{"formula": "AsGa2In2Sb3", "sg": "P3m1, no. 156", "xc": "DFT (PBEsol)", "bulk modulus [GPa]": 48}
{"formula": "Ag4EuMg2Sr5", "sg": "I4/mmm, no. 139", "xc": "DFT (PBEsol)", "bulk modulus [GPa]": 29}
{"formula": "AsAuLa", "sg": "P63/mmc, no. 194", "xc": "SevenNet-l3i5 (machine-learned potential)", "remark": "doubtful: it relaxed to a cell whose proportions differ from the given one's by over 8%", "bulk modulus [GPa]": 70}
{"formula": "CdHgMgSe3", "sg": "Imm2, no. 44", "xc": "DFT (PBEsol)", "bulk modulus [GPa]": 50}
{"formula": "CaGeZn3", "sg": "P4mm, no. 99", "xc": "DFT (PBEsol)", "bulk modulus [GPa]": 67}
{"formula": "Au2Ga2SSe3", "sg": "Cm, no. 8", "xc": "DFT (PBEsol)", "bulk modulus [GPa]": 31}
{"formula": "CdMg2S4Zn", "sg": "R3m, no. 160", "xc": "SevenNet-l3i5 (machine-learned potential)", "bulk modulus [GPa]": 57}
{"formula": "Hf2ZrCN2", "sg": "P3m1", "xc": "DFT (PBEsol)", "bulk modulus [GPa]": 263}
{"formula": "MnSiZn", "sg": "P4/nmm, no. 129", "xc": "SevenNet-0 (machine-learned potential)", "remark": "not the ground state", "bulk modulus [GPa]": 96}
{"formula": "HfIrRuTl", "sg": "F-43m, no. 216", "xc": "PET-OMAD-S (machine-learned potential)", "bulk modulus [GPa]": 203}
{"formula": "Zn2SnSiSbAs3", "sg": "P1", "xc": "DFT (PBEsol)", "bulk modulus [GPa]": 63}
{"formula": "YAg4Al", "sg": "F-43m", "xc": "SevenNet-l3i5 (machine-learned potential)", "bulk modulus [GPa]": 77}